First-principles data

## Ca$_2$CdF$_6$ (#71)
HSE06 results
calculated smallest valence-to-conduction band separation at the same k-point: 7.28 eV

## BaLuScTe4 (Pnma)
r²SCAN+rVV10 results
volume per atom: 32.9 A^3/atom

## Pd$_9$P (#189)
r2SCAN results
crystal density: 10.63 g cm⁻³
energy relative to the most stable decomposition products: 49 meV per atom
cohesive energy (E$_{coh}$): 4.21 eV per atom
density of states at the Fermi energy: 0.62 per eV per atom

## Y2NiCl (Pnma)
a learned potential, on a structure that the potential relaxed and DFT didn't results
MLIP-relaxed volume (no DFT relaxation): 23.74 A^3/atom
MLIP formation energy (MLIP-relaxed structure, no DFT relaxation): -1.044 eV per atom
MLP-predicted formation energy with respect to competing phases for a structure relaxed by the MLP only, without DFT: 84 meV per atom

## B$_2$AsP (#160)
r²SCAN+rVV10 results
ΔE$_f$: -0.29 eV per atom

## RbAcMo$_2$O$_8$ (#82)
r2SCAN results
crystal density: 5.42 g cm⁻³
energy relative to the most stable decomposition products: 8 meV per atom
cohesive energy (E$_{coh}$): 5.81 eV per atom

## SiO2: α-quartz with 2 F and 2 H added, and 1 O removed, in charge state +2, structure 23dc87
PBEsol results
E − E$_{start}$: -0.99 eV

## AcAlGe(112) surface (#74)
r2SCAN results
work function Φ: 3.63 eV

## SrCu$_2$Si (#194)
r²SCAN+rVV10 results
total magnetic moment per atom: 0.00 μB per atom

## CuAlO2, doped with 10^19.85 cm⁻³ Mg, grown at 1080 °C with anion share 0.85 and copper share 0
r²SCAN results
base-10 logarithm of the hole concentration per cm³: 19.12
acceptor level above the valence band maximum: 0.541 eV
base-10 logarithm of the compensating charge per cubic centimeter: 14.11
chemical-potential supersaturation: -0.666 eV

## NV⁻ defect in diamond containing 1.45% carbon-13 and strained by (+1.5, −0.5, 0)%
r²SCAN hyperfine tensors results
expected number of nuclear memories per defect: 0.584

## LaLu2Cu3Si3 (P-6m2), (0001) surface
r2SCAN results
γ$_{surf}$: 1.50 J m-2

## LiMgHf$_2$Ge$_2$(111) surface (#115)
PBE results
γ$_{surf}$: 1.05 J m-2

## C14 MgZn$_2$
PBEsol results
total magnetic moment per atom: 0.00 μB per atom

## ThIr$_3$B$_2$(10-11) surface (#191)
PBE results
γ$_{surf}$: 1.71 J m-2

## beta-CdUO$_4$
r²SCAN+rVV10 results
crystal density: 8.15 g cm⁻³
energy relative to the most stable decomposition products: 5 meV per atom
cohesive energy (E$_{coh}$): 5.80 eV per atom